## orthorhombic ordered Zn$_{0.5}$Cd$_{0.5}$TiCSe in Pmm2, no. 25, superlattice with 1/1 periodicity
DFT (LDA) results
formation energy: -0.1 eV atom⁻¹

## rhombohedral ordered AgTa$_{0.5}$Nb$_{0.5}$O$_{3}$ in R-3, no. 148, superlattice with 1/1 periodicity
LAK results
hole eff. mass (directional harmonic avg.): 1.803 mₑ

## monoclinic Se$_{8}$Sn$_{2}$WZr in C2/m, no. 12
revPBE results
density of states within about 0.4 eV of the Fermi energy: 0.468 states/eV per atom

## MoVS4 in P-6m2
rev-vdW-DF2 results
formation energy: -1.0 eV atom⁻¹

## Bi$_{3}$N$_{4}$, 2D slab
DFT (LDA) results
formation energy: 0.8 eV atom⁻¹

## trigonal C$_{3}$HfNbTa in P3m1, no. 156
DFT-PBEsol results
density of states within about 0.4 eV of the Fermi energy: 0.282 states/eV per atom

## C15 Ir$_{2}$Zr
DFT-PBE results
calculated band-gap energy: 0.0 eV
measured: band gap = 0 eV (Laves, a metal, no gap)

## Li4TiS4 in I-42m
PBE+rVV10L results
V/N: 20 Å3/atom

## orthorhombic BeBrCl in Ima2, no. 46, superlattice with 1/1 periodicity
PBE+D3(BJ) results
bulk elastic modulus: 11 GPa

## TaNb3C2N2 in Pmm2, 1 + 1 superlattice
MACE-MPA-0 (machine-learned potential) results
V/N: 11 Å3/atom

## cubic AuLiMg$_{2}$ in Fm-3m, no. 225, superlattice with 1/1 periodicity
WC results
density of states within about 0.4 eV of the Fermi energy: 0.325 states/eV per atom

## hcp Sc
DFT-PBE results
density of states within about 0.4 eV of the Fermi energy: 1.761 states/eV per atom

## GaSe, 2D slab
rVV10 results
VBM depth below vacuum: 6.0 eV

## AgCuNiSn in Pm
DFT-PBE results
calculated band-gap energy: 0.0 eV

## antiperovskite Cu$_{3}$NPd
DFT-PBE results
a: 3.889 Å
crystallographic density D$_{x}$: 8.779 g/cm3
mean NN distance: 2.106 Å
mean nearest-neighbour (NN) distance of palladium for a coordination number of 12: 2.750 Å

## TiTaMo2 in C2/m
LDA+SOC results
density of states within about 0.4 eV of the Fermi energy: 1.044 states/eV per atom

## trigonal ordered Ta$_{0.5}$Nb$_{0.5}$C in P321, no. 150
DFT-PBEsol results
density of states within about 0.4 eV of the Fermi energy: 0.568 states/eV per atom

## monoclinic GeLiMgNaO$_{4}$ in C2/m, no. 12, superlattice with 2/2 periodicity
DFT-PBEsol results
mean nearest-neighbour (NN) distance of lithium for a coordination number of 6: 2.256 Å
mean nearest-neighbour (NN) distance of sodium for a coordination number of 6: 2.315 Å

## trigonal AgAs$_{2}$AuEuSr in P3m1, no. 156, superlattice with 1/1 periodicity
DFT-PBEsol results
net magnetization: 1.2 μB/atom

## HfSTe, 2D slab, 2L, θ = 180°, S atop Hf
LDA (VWN) results
density of states within about 0.2 eV of the Fermi energy: 0.331 states/eV per atom

## In2AlGaN4 in P2221, 2 + 2 superlattice
HSE06@PBE results
calculated band-gap energy: 1.8 eV

## SnS2, sheet, two layers, turned 180°, S over Sn
PBEsol+D3 results
CBM depth below vacuum: 5.4 eV

## half-Heusler HfPdSn
HSE06@PBE results
calculated band-gap energy: 0.5 eV

## trigonal ordered ZnTe$_{0.25}$S$_{0.25}$Se$_{0.5}$ in P3m1, no. 156, superlattice with 1/1 periodicity
PBE+D3 results
m$_{e}$*: 0.10 mₑ